Computed values

monoclinic Hg2CdSeTe2 in C2 | r2SCAN | volume: 31.5 Å³ per atom
V2Ir3Al in P4/mmm, (110) surface, 3.9 Å film | PBEsol | surface energy: 2.99 J/m²
roterbärite (BiPdCuSe3), (001) surface plane, t_film = 6.7 Å | PBEsol | ionization potential: 5.23 eV
hexagonal SrHOCl (11-20) in P63mc, t_film = 10.3 Å | HISS | computed band gap: 6.53 eV
K2Li2RhO4 in C2/m, Se substituting for O (3-fold site), 1 in 16 | PBEsol | net spin moment of the cell: 4 μB | largest spin moment on one atom: 0.569 μB
Li2PdTeO6 in R3, neutral Pd vacancy, 40-atom cell, from the pure elements | r2SCAN | formation energy: 7.57 eV
monoclinic Sn3Se4S2 in Cm | rev-vdW-DF2 | formation energy: -0.39 eV per atom
tetragonal Al2Ti in I41/amd, W substituting for Ti, sublattice concentration 1/8 | rev-vdW-DF2 (remark: doubtful: it includes the strain energy of another functional's geometry) | substitution energy: 1.45 eV
monoclinic Ga9Cu2Y3 in C2/m | BEEF-vdW | density of states within about 0.4 eV of the Fermi level: 0.335 states/eV per atom
Sc2IrInO8 in Cmmm, neutral In-on-Sc antisite, 24-atom cell | r2SCAN | density of states within about 0.4 eV of the Fermi level: 0.419 states/eV per atom
tetragonal Sn4InAg15 in P4/mmm, neutral Sn-on-Ag antisite (site 1 of 6), 40-atom simulation cell, with respect to the elemental phases | MACE-MPA-0 (machine-learned potential) | formation energy: 0.49 eV
monoclinic ordered LaZn0.25Cd0.5Hg0.25Si in C2 | r2SCAN | formation energy: -0.61 eV per atom
rhombohedral Au3NiAs8 in R-3, Pd substituting for Au, 8.33% Pd substitution | BEEF-vdW | density of states within about 0.4 eV of the Fermi level: 0.410 states/eV per atom
tetragonal Ir2Ta2La in I4/mmm, Ni substituting for Ir, 5.56% Ni substitution | PBEsol | density of states within about 0.4 eV of the Fermi level: 0.648 states/eV per atom
rhombohedral GaNb2C in R-3m, neutral Nb vacancy defect, 28-atom simulation cell | rMS-RPBEl | density of states within about 0.4 eV of the Fermi level: 0.412 states/eV per atom
orthorhombic IrZrHf2N in Cmcm, Ru substituting for Ir, sublattice concentration 1/6 | r2SCAN | lattice constant a: 3.251 Å | lattice constant b: 11.49 Å | lattice constant c: 8.835 Å | mean distance from the doped site to its 6 nearest neighbours: 2.729 Å | change in volume per atom: -0.193 %